{"compound": "YRh3P", "space_group": "I4mm, no. 107", "system": "neutral point defect Vac_Rh (12-fold site), 25-atom simulation cell", "method": "DFT-r2SCAN", "largest shift of a host atom [Å]": 0.067}
{"compound": "Na2TlAs", "space_group": "P21/m, no. 11", "system": "neutral point defect Na_i, 32-atom simulation cell", "method": "DFT-r2SCAN", "largest shift of a host atom [Å]": 1.117}
{"compound": "La2Pd5Si2", "space_group": "P4/mmm, no. 123", "system": "neutral point defect Vac_Pd (12-fold site), 36-atom simulation cell", "method": "DFT-r2SCAN", "largest shift of a host atom [Å]": 0.205}
{"compound": "ZrTi4NbN6", "space_group": "P3m1", "system": "neutral O interstitial, 48-atom cell", "method": "DFT-r2SCAN", "largest shift of a host atom [Å]": 0.261}
{"compound": "Cd2Sn2AsSb3", "space_group": "C2, no. 5", "system": "neutral point defect He_i, 32-atom simulation cell", "method": "DFT-r2SCAN", "largest shift of a host atom [Å]": 0.082}
{"compound": "Ag4Al3", "space_group": "R3, no. 146", "system": "neutral point defect H_i, 28-atom simulation cell", "method": "DFT-r2SCAN", "largest shift of a host atom [Å]": 0.255}
{"compound": "LaFeIn5", "space_group": "P4/mmm, no. 123", "system": "neutral point defect H_i, 28-atom simulation cell", "method": "DFT-PBEsol", "remark": "not the ground state; doubtful", "largest shift of a host atom [Å]": 0.114}
{"compound": "Ca6PtO8", "space_group": "Fm-3m, no. 225", "system": "neutral point defect Li_i, 30-atom simulation cell", "method": "DFT-PBEsol", "largest shift of a host atom [Å]": 0.626}
{"compound": "CaInVF6", "space_group": "P312", "system": "neutral O interstitial, 27-atom cell", "method": "DFT-PBEsol", "largest shift of a host atom [Å]": 2.575}
{"compound": "K2B2Se7", "space_group": "P-1, no. 2", "system": "neutral point defect Se_i, 44-atom simulation cell", "method": "DFT-r2SCAN", "largest shift of a host atom [Å]": 0.322}
{"compound": "Cu3TeS3F", "space_group": "R3m, no. 160", "system": "neutral point defect Cu_i, 32-atom simulation cell", "method": "DFT-PBEsol", "largest shift of a host atom [Å]": 1.993}
{"compound": "BaSi2", "space_group": "P4332", "system": "neutral Si interstitial, 24-atom cell", "method": "DFT-r2SCAN", "largest shift of a host atom [Å]": 1.259}
{"compound": "SrPb2SnTe4", "space_group": "P4/mmm, no. 123", "system": "neutral point defect H_i, 32-atom simulation cell", "method": "DFT-r2SCAN", "largest shift of a host atom [Å]": 0.350}
{"compound": "HfRuPdGa", "space_group": "I-4m2, no. 119", "system": "neutral point defect H_i, 32-atom simulation cell", "method": "DFT-r2SCAN", "largest shift of a host atom [Å]": 0.110}
{"compound": "HFeO2", "space_group": "P1, no. 1", "system": "neutral point defect O_i, 32-atom simulation cell", "method": "r2SCAN+rVV10", "largest shift of a host atom [Å]": 0.759}
{"compound": "AcGaF6", "space_group": "R-3m, no. 166", "system": "neutral point defect F_i, 24-atom simulation cell", "method": "DFT-HSE06", "largest shift of a host atom [Å]": 0.583}
{"compound": "MnI4", "space_group": "P-1, no. 2", "system": "neutral point defect Mn_i, 30-atom simulation cell", "method": "rVV10", "largest shift of a host atom [Å]": 0.188}
{"compound": "Zr2Cu2Si2AsP", "space_group": "P4mm, no. 99", "system": "neutral point defect Cu_i, 32-atom simulation cell", "method": "DFT-r2SCAN", "largest shift of a host atom [Å]": 0.188}
{"compound": "LiInRh4O8", "space_group": "F-43m", "system": "neutral H interstitial, 28-atom cell", "method": "DFT-r2SCAN", "largest shift of a host atom [Å]": 0.845}
{"compound": "KYIn2Cl6", "space_group": "R3, no. 146", "system": "neutral point defect Vac_Cl (site 2 of 2), 30-atom simulation cell", "method": "DFT-r2SCAN", "largest shift of a host atom [Å]": 1.538}
{"compound": "Na2PdH4", "space_group": "I4/mmm, no. 139", "system": "neutral point defect O_i, 28-atom simulation cell", "method": "DFT-r2SCAN", "largest shift of a host atom [Å]": 1.139}
{"compound": "PbVAsO6", "space_group": "P312, no. 149", "system": "neutral point defect Li_i, 27-atom simulation cell", "method": "DFT-r2SCAN", "largest shift of a host atom [Å]": 0.218}
{"compound": "cubic Rb2TiF6", "space_group": "Fm-3m", "system": "neutral O interstitial, 36-atom cell", "method": "DFT-r2SCAN", "largest shift of a host atom [Å]": 1.034}
{"compound": "Hf2ZrNbN4", "space_group": "I-4m2", "system": "neutral N interstitial, 32-atom cell", "method": "DFT-r2SCAN", "largest shift of a host atom [Å]": 0.736}
{"compound": "HfPd14Al", "space_group": "P4/mmm, no. 123", "system": "neutral point defect C_i, 32-atom simulation cell", "method": "DFT-r2SCAN", "largest shift of a host atom [Å]": 0.065}
{"compound": "Ca2Ag", "space_group": "I4/mcm, no. 140", "system": "neutral point defect O_i, 24-atom simulation cell", "method": "DFT-r2SCAN", "largest shift of a host atom [Å]": 0.245}
{"compound": "ordered SrMg0.25Zn0.75", "space_group": "Pmm2, no. 25", "system": "neutral point defect Vac_Zn (7-fold site), 32-atom simulation cell", "method": "DFT-r2SCAN", "largest shift of a host atom [Å]": 0.280}
{"compound": "Sr3NiAg", "space_group": "P-1, no. 2", "system": "neutral point defect B_i, 30-atom simulation cell", "method": "DFT-r2SCAN", "largest shift of a host atom [Å]": 1.529}
{"compound": "Mg2Sc3MnS8", "space_group": "R-3m", "system": "neutral Cu interstitial, 28-atom cell", "method": "DFT-r2SCAN", "largest shift of a host atom [Å]": 0.506}
{"compound": "Ir3Ni7", "space_group": "C2/m, no. 12", "system": "neutral point defect H_i, 30-atom simulation cell", "method": "DFT-r2SCAN", "largest shift of a host atom [Å]": 0.050}
{"compound": "Zr2RuGe2", "space_group": "P4/mbm, no. 127", "system": "neutral point defect Ru_i, 30-atom simulation cell", "method": "DFT-r2SCAN", "largest shift of a host atom [Å]": 1.137}
{"compound": "Nb2Ni2GeSi", "space_group": "P4mm, no. 99", "system": "neutral point defect He_i, 24-atom simulation cell", "method": "DFT-r2SCAN", "largest shift of a host atom [Å]": 0.132}